Computed values

* Ge in place of Ga at the 180° domain wall on (21-30) in wurtzite GaN, an IDB* with a kink every 2½ cells, whose step moves those kinks, charge +1, one defect per 87 Å² of wall: PBEsol on r2SCAN+rVV10 geometries (remark: not checked against measurements; uncorrected for its images' field, which can attract the wall) Ea for the wall step through the defect, easier direction 1.242 eV, ΔE‡ of the domain-wall step through the defect, harder direction 1.243 eV, Ea for domain-wall motion past the defect (overall, easy direction) 1.243 eV, overall energy barrier for the domain wall to pass the defect, harder direction 1.302 eV
* Mg in place of Hf at the 180° domain wall on (100) in polar orthorhombic (Pca21) HfO2, with the tetragonal pattern kept and the polar layers in register, charge -2, defect at (0, 0, 0) of the non-polar parent's cell, one defect per 51 Å² of wall, wall moving with oxygen staying in its cation tetrahedron: HSE06 on r2SCAN+rVV10 geometries (remark: not checked against measurements; the fixed cell favours places midway through a step; depends on the cell's width; uncorrected for its images' field, which can attract the wall) Ea for the wall step through the defect, easier direction 0.289 eV, ΔE‡ of the domain-wall step through the defect, harder direction 0.295 eV, Ea for domain-wall motion past the defect (overall, easy direction) 0.352 eV, overall energy barrier for the domain wall to pass the defect, harder direction 0.359 eV
* Si_Ga at the 180° domain wall parallel to (112̄0) in hexagonal wurtzite GaN, armchair-type IDB, defect with net charge +1e, defect coverage of one per 114 Å², planar wall displacement: PBEsol on r2SCAN+rVV10 geometries (remark: not checked against measurements; uncorrected for its images' field, which can attract the wall) Ea for the wall step through the defect, easier direction 2.617 eV, ΔE‡ of the domain-wall step through the defect, harder direction 2.617 eV, Ea for domain-wall motion past the defect (overall, easy direction) 2.617 eV, overall energy barrier for the domain wall to pass the defect, harder direction 2.617 eV
* Si(Hf) substitutional point defect at the 180° domain wall with (010) wall plane in FE orthorhombic Pca2_1 Hf₀.₅Zr₀.₅O₂, with the tetragonal pattern reversed and the polar layers in register, which is locally Pbca, cations ordered in planes that alternate along c, at +1% biaxial strain across the polar axis, charge 0, defect at (0, 0, 0) of the non-polar parent's cell, one defect per 53 Å² of wall, wall moving with oxygen crossing the cation plane: r2SCAN on r2SCAN+rVV10 geometries (remark: not checked against measurements; a lower path may be missing) Ea for the wall step through the defect, easier direction 0.726 eV, ΔE‡ of the domain-wall step through the defect, harder direction 1.028 eV, Ea for domain-wall motion past the defect (overall, easy direction) 1.373 eV, overall energy barrier for the domain wall to pass the defect, harder direction 1.374 eV
* a vacancy of O at the 180° domain wall on (010) in polar orthorhombic (Pca21) HfO2, with the tetragonal pattern reversed and the polar layers in register, which is locally Pbca, at -2% biaxial strain across the polar axis, charge +2, defect at (0.25, 0.75, 0.25) of the non-polar parent's cell, 3-fold O site, one defect per 52 Å² of wall, wall moving with oxygen crossing the cation plane: r2SCAN on r2SCAN+rVV10 geometries (remark: not checked against measurements; uncorrected for its images' field, which can attract the wall) Ea for the wall step through the defect, easier direction 0.940 eV, ΔE‡ of the domain-wall step through the defect, harder direction 1.037 eV, Ea for domain-wall motion past the defect (overall, easy direction) 1.091 eV, overall energy barrier for the domain wall to pass the defect, harder direction 1.091 eV